Q: What does DFT-PBEsol give for Ge at the Mo(001)/TiN(001) coincidence interface (one solute per 0.79 nm² of interface, lattice-matched at 8:9 surface cells with a 45° twist, mismatch strain of -0.7% and -0.7% taken up by TiN) (remark: not checked against measurements; an idealized interface, with no sites tried inside the TiN)?
A: The segregation energy from a substitutional site in bulk Mo (negative if bound) (most stable site) is -1.77 eV.

Q: What does DFT-r2SCAN give for P impurity in the Σ5 (001) twist GB of bcc Mo (most open Mo substitutional site, solute coverage 1/0.99 nm⁻²) (remark: this method missed its lab check)?
A: The segregation energy from a substitutional site in bulk Mo (negative if bound) is -0.65 eV.

Q: What does RPBE give for Zr at the Mo/SiO2 coincidence phase boundary, (110) plane of Mo against the O-terminated (0001) plane of α-quartz SiO2 (one solute per 1.19 nm² of interface, lattice-matched at 17:6 surface cells with a 4.7° twist, mismatch strain of -0.9% and -4.3% taken up by SiO2) (remark: not checked against measurements; an idealized interface, with no sites tried inside the SiO2; the partner has distorted)?
A: The segregation energy from a substitutional site in bulk Mo (negative if bound) (most stable site) is -1.77 eV.

Task: estimate the DFT-r2SCAN result for Al at the coincidence boundary between Mo (110) and Ru (0001) (one solute per 1.05 nm² of interface, lattice-matched at 15:16 surface cells with a 24.7° twist, mismatch strain of 3% and 0.9% taken up by Ru) (remark: not checked against measurements; an idealized interface, with no sites tried inside the Ru).
Answer: segregation energy from a substitutional site in bulk Mo (negative if bound) (most stable site) -0.25 eV

Task: estimate the DFT-r2SCAN result for P at the coincidence interface of Mo(110) with Al-terminated α-Al2O3(0001) (most stable interstitial site, one solute atom per 0.77 nm², matched at 11:4 surface cells, rotated by 7.1°, Al2O3 strained by 2.4% and -3.9%) (remark: not checked against measurements; an idealized interface, with no sites tried inside the Al2O3; the cell's two interfaces act on each other across the thin layer).
Answer: segregation energy from a substitutional site in bulk Mo (negative if bound) -1.42 eV

Q: What does DFT-PBEsol give for interfacial Nb at coincident Mo(110)/3C-SiC(111) (Si-terminated) (one solute per 0.84 nm² of interface, lattice-matched at 6:5 surface cells with a 19.5° twist, mismatch strain of 2.3% and 0.2% taken up by SiC) (remark: not checked against measurements; an idealized interface, with no sites tried inside the SiC)?
A: The segregation energy from a substitutional site in bulk Mo (negative if bound) (most stable site) is -0.25 eV.

Task: estimate the DFT-PBEsol result for W at the coincidence interface of Mo(110) with Ti(0001) (one solute atom per 1.05 nm², matched at 15:14 surface cells, rotated by 0.4°, Ti strained by 1.4% and -0.6%) (remark: not checked against measurements; an idealized interface, with no sites tried inside the Ti; the partner has distorted; a lower, rearranged form isn't counted).
Answer: segregation energy from a substitutional site in bulk Mo (negative if bound) (most stable site) -0.77 eV

Q: What does DFT-r2SCAN give for Cl at the Mo/TaN coincidence phase boundary, (110) plane of Mo against the N-terminated (0001) plane of WC-type TaN (solute on the most open Mo site, one per 1.05 nm², 15:14 cell match, 0.4° rotation, TaN strain 1.4% and -0.7%) (remark: not checked against measurements; an idealized interface, with no sites tried inside the TaN)?
A: The segregation energy from a substitutional site in bulk Mo (negative if bound) is -0.59 eV.